{"formula": "m-hafnium dioxide", "case": "Co on the Hf site, charge -1, spin 2, about C1 symmetry, nucleus: O with 1 Co at 1.92 Å and 2 Hf at 2.04 to 2.12 Å, 1.92 Å from the atom with the most spin", "xc": "PBEsol on HSE06 geometries", "isotropic part of the ¹⁷O hyperfine tensor [MHz]": -17.4, "anisotropic ¹⁷O hyperfine coupling constant b (A∥ = a + 2b) [MHz]": -3.90, "¹⁷O C_Q [MHz]": -2.03, "local spin population from Voronoi analysis [electrons]": 0.216}
{"formula": "alpha-quartz SiO2", "sg": "P3221", "case": "interstitial Cu, charge 0, spin 1/2, about C2 symmetry, nucleus: O with 2 Si at 1.63 to 1.64 Å and 1 Cu at 2.15 Å, 2.15 Å from the atom with the most spin, mean of 2 alike", "xc": "PBEsol on HSE06 geometries", "remark": "this charge is never the stable one", "isotropic part of the ¹⁷O hyperfine tensor [MHz]": -32.0, "anisotropic ¹⁷O hyperfine coupling constant b (A∥ = a + 2b) [MHz]": -2.23, "¹⁷O C_Q [MHz]": -4.76, "local spin population from Voronoi analysis [electrons]": 0.022}
{"formula": "indium gallium zinc oxide", "sg": "P2/m", "case": "Co on the Ga site, Ga and Zn ordered in rows, charge +1, spin 3/2, about Cs symmetry, nucleus: O with 1 Ga at 1.93 Å, 1 Co at 1.96 Å and 2 Zn at 2.03 Å, 1.96 Å from the atom with the most spin", "xc": "DD-PBE0 on HSE06 geometries", "remark": "the ground state is unsure", "isotropic part of the ¹⁷O hyperfine tensor [MHz]": -1.69, "anisotropic ¹⁷O hyperfine coupling constant b (A∥ = a + 2b) [MHz]": 3.65, "¹⁷O C_Q [MHz]": -3.65, "local spin population from Voronoi analysis [electrons]": -0.073}
{"formula": "corundum (aluminium oxide)", "case": "vacancy-Si pair (V(Al)–Si(Al)), charge 0, spin 1, about C1 symmetry, nucleus: O with 3 Al at 1.87 to 1.94 Å, with the most spin, mean of 2 alike", "xc": "r2SCAN on HSE06 geometries", "remark": "in a test radical the isotropic part was over 25% off the all-electron value", "isotropic part of the ¹⁷O hyperfine tensor [MHz]": -45.7, "anisotropic ¹⁷O hyperfine coupling constant b (A∥ = a + 2b) [MHz]": -55.3}